First-principles data

| Crystal | Space group | Case | Theory | Lattice constant a [Å] | Lattice constant c [Å] | Density [g/cm³] | Mean distance to the nearest neighbour [Å] | Shortest distance from Se to its first shell of neighbours [Å] | Longest distance from Se to its first shell of neighbours [Å] |
|---|---|---|---|---|---|---|---|---|---|
| tetragonal Zn$_{5}$Se$_{2}$Te$_{3}$ | I-4m2 | +1.5% strain applied along the [001] axis | DFT-PBE | 4.234 | 30.35 | 5.295 | 2.582 | 2.533 | 2.534 |